YLuB4C4 (space group P4/m), neutral C interstitial, 40-atom cell, from the pure elements | DFT-PBEsol | defect formation energy: 3.29 eV
bct C (space group I4/mmm, #139), neutral F interstitial (Fᵢ), vs. pure elements, 32 atoms/cell | SevenNet-l3i5 (machine-learned potential) | defect formation energy: 5.03 eV
tetragonal TiBaO₃, neutral vacant Ba site (Va_Ba), vs. pure elements, 40 atoms/cell | DFT-PBEsol | defect formation energy: 8.87 eV
B4 MgS, neutral interstitial Mg (Mgᵢ), +1.6% biaxial (0001) strain, 36-atom supercell, S-rich conditions | DFT (LDA) (remark: doubtful: it includes the strain energy of another functional's geometry) | defect formation energy: 6.29 eV
Ti₄Si₃Ge (space group P2/m, #10), neutral vacant Ti site (Va_Ti) (site 2 of 2), vs. pure elements, 32 atoms/cell | DFT (LDA) (remark: doubtful: it includes the strain energy of another functional's geometry) | defect formation energy: 2.07 eV
MoWSe₄ (space group P6̄m2, #187), neutral Se-on-Mo antisite defect (Se_Mo), vs. pure elements, 24 atoms/cell | MACE-MPA-0+D3(BJ) (machine-learned potential) | defect formation energy: 3.93 eV
HfSi₇C₈ (space group Pm, #6), neutral vacant Si site (Va_Si) (site 2 of 7), vs. pure elements, 32 atoms/cell | DFT-r2SCAN (remark: doubtful: the cell, or its vacuum, may be too small for this result) | defect formation energy: 5.44 eV
HfMg (space group R3̄m, #166), neutral vacant Mg site (Va_Mg), 32-atom cell, Hf-rich growth conditions | DFT-r2SCAN | defect formation energy: 2.08 eV